DFT results

When Fe9Co2 (C2/m) is calculated with r2SCAN, the net magnetic moment is 2.5 μB per atom.

When ordered CuIn0.5Al0.5Te2 (I-4) is calculated with r2SCAN, the net magnetic moment is 0.0 μB per atom.